{"compound": "monoclinic K3Se6UV2", "space_group": "#12", "method": "r²SCAN+rVV10", "opposite-spin valence band edge below the VBM [eV]": 1.09, "opposite-spin CBM relative to the overall CBM [eV]": 0.75}
{"compound": "monoclinic I6LiV2", "space_group": "#5", "method": "r²SCAN+U+rVV10", "opposite-spin valence band edge below the VBM [eV]": 0.62, "opposite-spin CBM relative to the overall CBM [eV]": 1.43}
{"compound": "C5H18N2O21Se6V3", "space_group": "P1", "method": "r²SCAN+U+rVV10", "opposite-spin valence band edge below the VBM [eV]": 1.57, "opposite-spin CBM relative to the overall CBM [eV]": 0.64}
{"compound": "CsV(C2O4)2·6H2O", "space_group": "C2/m", "method": "r²SCAN+U+rVV10", "opposite-spin valence band edge below the VBM [eV]": 1.03, "opposite-spin CBM relative to the overall CBM [eV]": 0.85}
{"compound": "La3U2O10", "space_group": "P1", "method": "r²SCAN+U", "opposite-spin valence band edge below the VBM [eV]": 1.22, "opposite-spin CBM relative to the overall CBM [eV]": 0.10}
{"compound": "trigonal F6NaTlW", "space_group": "#163", "method": "r²SCAN+U", "opposite-spin valence band edge below the VBM [eV]": 2.26, "opposite-spin CBM relative to the overall CBM [eV]": 0.92}
{"compound": "tetragonal Eu2F2Te", "space_group": "#139", "method": "DFT (r2SCAN)", "opposite-spin valence band edge below the VBM [eV]": 1.79, "opposite-spin CBM relative to the overall CBM [eV]": 0.72}
{"compound": "triclinic Al16Ca5Cr2O48Si2Y7", "space_group": "#1", "method": "r²SCAN+U", "opposite-spin valence band edge below the VBM [eV]": 0.40, "opposite-spin CBM relative to the overall CBM [eV]": 1.32}
{"compound": "K2NiZr2F12·6H2O", "space_group": "P21/c", "method": "r²SCAN+U", "opposite-spin valence band edge below the VBM [eV]": 0.28, "opposite-spin CBM relative to the overall CBM [eV]": 0.48}
{"compound": "tetragonal CrIrO6Sn", "space_group": "#102", "method": "r²SCAN+U", "opposite-spin valence band edge below the VBM [eV]": 0.03, "opposite-spin CBM relative to the overall CBM [eV]": 2.37}
{"compound": "rhombohedral CdF6Pu", "space_group": "#166", "method": "r²SCAN+U", "opposite-spin valence band edge below the VBM [eV]": 1.49, "opposite-spin CBM relative to the overall CBM [eV]": 1.01}
{"compound": "Fe3Pa(BO3)4", "space_group": "P1", "method": "r²SCAN+U", "opposite-spin valence band edge below the VBM [eV]": 0.79, "opposite-spin CBM relative to the overall CBM [eV]": 0.04}
{"compound": "triclinic F9O3V4", "space_group": "#1", "method": "r²SCAN+U", "opposite-spin valence band edge below the VBM [eV]": 2.48, "opposite-spin CBM relative to the overall CBM [eV]": 0.79}
{"compound": "rhombohedral ordered Mg0.5Zn0.5MnO3", "space_group": "#146", "method": "r²SCAN+U", "opposite-spin valence band edge below the VBM [eV]": 0.38, "opposite-spin CBM relative to the overall CBM [eV]": 0.70}
{"compound": "monoclinic O8PuSrTe2", "space_group": "#12", "method": "r²SCAN+rVV10", "opposite-spin valence band edge below the VBM [eV]": 0.38, "opposite-spin CBM relative to the overall CBM [eV]": 0.44}
{"compound": "2H-barium cobaltate", "method": "r²SCAN+U", "opposite-spin valence band edge below the VBM [eV]": 0.29, "opposite-spin CBM relative to the overall CBM [eV]": 0.27}